At the r²SCAN+DMFT at 1000 K with a fixed double counting level, CsSc$_4$FeOsTe$_2$ [P4/mmm, no. 123] (double counting: fixed, kelvin: 1000) shows a proportion of states on the magnetic ions at the poorer edge of the DMFT band gap, defined as 0 if the gap is absent or set by a broad band of 0.00 %.
At the r²SCAN+DMFT at 600 K with a fixed double counting level, MAB phase Mn$_2$AlB$_2$ (double counting: fixed, kelvin: 600) shows a proportion of states on the magnetic ions at the poorer edge of the DMFT band gap, defined as 0 if the gap is absent or set by a broad band of 0.00 %.
At the PBEsol+DMFT at 600 K level, FeWN2 [P63/mmc] (double counting: following, kelvin: 600) shows a proportion of states on the magnetic ions at the poorer edge of the DMFT band gap, defined as 0 if the gap is absent or set by a broad band of 53 %.
At the r²SCAN+DMFT at 600 K with a fixed double counting level, Fe2IrAl2 [I4/mmm] (double counting: fixed, kelvin: 600) shows a proportion of states on the magnetic ions at the poorer edge of the DMFT band gap, defined as 0 if the gap is absent or set by a broad band of 0.00 %.
According to r²SCAN+DMFT at 600 K with a fixed double counting, Y$_2$Co$_9$Si [Immm, no. 71] (double counting: fixed, kelvin: 600) has a proportion of states on the magnetic ions at the poorer edge of the DMFT band gap, defined as 0 if the gap is absent or set by a broad band of 0.00 %.